Simulation summary

* alpha-alumina, defect pair of an O self-interstitial and Hf incorporated on the Al sublattice (O_i–Hf_Al), charge 0, spin 1/2, about C1 symmetry, nucleus: Al with 7 O at 1.88 to 2.12 Å, 1.98 Å from the atom with the most spin: r²SCAN on HSE06 geometries (remark: this charge is never the stable one; the sign means little, as η is near 1) ²⁷Al C_Q -2.18 MHz
* aluminum nitride, defect pair of a N self-interstitial and Ga incorporated on the Al sublattice (N_i–Ga_Al), charge +1, spin 1, about Cs symmetry, nucleus: Al with 4 N at 1.85 to 1.90 Å, 1.9 Å from the atom with the most spin: r²SCAN on HSE06 geometries ²⁷Al C_Q 13.7 MHz, site spin magnetisation (Voronoi-cell integration) 0.033 electrons